Computed values

PBEsol predicts that the (101̄0) face of Ta₂Nb intermetallic (space group P3̄m1, No. 164) (8.0 Å thin film) has a density of states within about 0.2 eV of the Fermi level of 1.468 states/eV per atom. r2SCAN+D3(BJ) gives Pd₂In intermetallic (space group C2/m, No. 12) a density of states within about 0.4 eV of the Fermi level of 0.308 states/eV per atom. HSE06 predicts that a (001) film of Mg2YNi (about 12 Å thick (on the ordered crystal's own axes)) has a calculated band gap of 0.00 eV. PBEsol+SOC predicts that a film, in (111) orientation, of Y₂Ni₆B (yttrium nickel boride) (~9 Å thick, indexed on the ordered crystal's axes) has a work function of 3.77 eV. r2SCAN+rVV10 predicts that neutral antisite vanadium on the tellurium sublattice (site 1 of 4) in Mo₃VTe₈ (molybdenum vanadium telluride) (space group P6̄m2, No. 187) (supercell of 36 atoms) has a mean outward shift of the defect site's first shell of neighbours of 0.234 Å and a largest shift of a host atom of 0.327 Å. r2SCAN predicts that the (001) face of Sr₈Ca intermetallic (space group I4/mmm, No. 139) (5.9 Å thin film) has a work function of 2.42 eV. r2SCAN predicts that the disodium cyanamide(010) surface (space group C2/m, No. 12) (9.9 Å thin film) has a calculated band gap of 3.50 eV. HSE06 gives the (100) face of Sc₅Al₃ intermetallic (space group I4/mmm, No. 139) (10.9 Å thin film) a density of states within about 0.2 eV of the Fermi level of 0.765 states/eV per atom. PBEsol predicts that Cd substituting for Co in fluorite-type CoSi2 (space group Fm-3m) (1 in 16) has a density of states within about 0.4 eV of the Fermi level of 0.329 states/eV per atom. r2SCAN+rVV10 gives neutral antisite selenium on the sulfur sublattice (SeS) (site 1 of 3) in Pb₄S₃Se (space group P2/m, No. 10) (32-site supercell, all Δμ = 0 relative to the elemental phases) a formation energy of 0.16 eV. PBEsol gives the (110) face of MgZrCo intermetallic (space group Cmcm, No. 63) (12.4 Å thin film) a density of states within about 0.2 eV of the Fermi level of 0.842 states/eV per atom. SG4 gives a film, in (001) orientation, of Ca₄LaSe₅ (calcium lanthanum selenide) (~15 Å thick ({100} of the parent cubic lattice)) a work function of 2.71 eV. LDA predicts that a neutral carbon interstitial (Cᵢ) in YZr₃N₄ (yttrium zirconium nitride) (space group Pm3̄m, No. 221) (32-site supercell, all Δμ = 0 relative to the elemental phases) (remark: doubtful: it includes the strain energy of another functional's geometry) has a formation energy of 3.69 eV. GAM predicts that Ga6AlInAs6Sb2 (space group Pm) has a volume of 27.1 Å³/atom. r2SCAN predicts that Sr₂Rh₃PtGa₄ intermetallic (space group P4̄m2, No. 115) has a density of states within about 0.4 eV of the Fermi level of 0.382 states/eV per atom. MS2 gives a neutral fluorine interstitial (Fᵢ) in Al₃GaP₂As₂ (space group R3m, No. 160) (32-site supercell, all Δμ = 0 relative to the elemental phases) (remark: doubtful: it includes the strain energy of another functional's geometry) a formation energy of -1.52 eV. SevenNet-l3i5 (machine-learned potential) gives the (010) surface of Mg8Au3Bi2 (space group Cmmm) (21.9 Å film) a surface energy of 0.31 J/m2. r2SCAN gives a 2D form of InSbGeTe₄ (remark: doubtful) an ionization potential of 4.92 eV. PET-OMat-S (machine-learned potential) predicts that Ag₄Al₅ intermetallic (space group I4/mmm, No. 139) has a volume of 16.9 Å³/atom. r2SCAN gives the (112̄0) face of Cr₂RhN (chromium rhodium nitride) (space group R3m, No. 160) (8.0 Å thin film) a density of states within about 0.2 eV of the Fermi level of 0.974 states/eV per atom. HSE06 predicts that Cu4SiGe (space group Imma) (remark: doubtful: it includes the strain energy of another functional's geometry) has a formation energy of 0.08 eV/atom. r2SCAN+SOC predicts that the CrB-type GaSc(100) surface (11.9 Å thin film) has a density of states within about 0.2 eV of the Fermi level of 0.909 states/eV per atom. LDA predicts that yttrium on the rhodium site (YRh) in L12 Rh₃Ti (substituted fraction x = 1/24) (remark: doubtful: it includes the strain energy of another functional's geometry) has a substitution energy of 1.06 eV. PBEsol gives ScFeIrRh intermetallic (space group F4̄3m, No. 216) a magnetic moment of 1.11 μB/atom. r2SCAN predicts that Ni₄Al intermetallic (space group I4/m, No. 87) has a lattice constant a of 5.527 Å, a lattice constant c of 3.555 Å, a density of 8.003 g/cm³, a mean distance to the nearest neighbour of 2.439 Å and a shortest distance between two atoms of 2.430 Å. r2SCAN+rVV10 predicts that bromine on the chlorine site (BrCl) in K₄H₃Cl (space group Cmmm, No. 65) (substituted fraction x = 1/8) has a calculated widest gap near the Fermi level of 4.072 eV and a calculated gap between filled and empty levels of 4.072 eV. PBEsol predicts that the (110) face of Ca₂NbN₃ (calcium niobium nitride) (space group C2/c, No. 15) (10.8 Å thin film) has an electron affinity of 1.26 eV. PBEsol gives the (010) face of FrPbBi intermetallic (space group Imm2, No. 44) (10.8 Å thin film) a surface energy of 0.20 J/m2. r2SCAN+rVV10 predicts that the IrAsTe(001) surface (space group P2₁3, No. 198) (9.2 Å thin film) has a surface energy of 1.40 J/m2. r2SCAN gives the (110) face of CaZr₄Zn₅ intermetallic (space group P4/mmm, No. 123) (7.1 Å thin film) a density of states within about 0.2 eV of the Fermi level of 0.929 states/eV per atom. WC predicts that Ni₂AuSn₄ intermetallic (space group R3̄m, No. 166) has a calculated band gap of 0.00 eV. HSE06 gives nitrogen on the sulfur site (NS) (site 2 of 3) in Zn₅HgS₃Se₃ (space group Pmm2, No. 25) (substituted fraction x = 1/6) a calculated widest gap near the Fermi level of 1.782 eV and a calculated gap between filled and empty levels of 0.000 eV.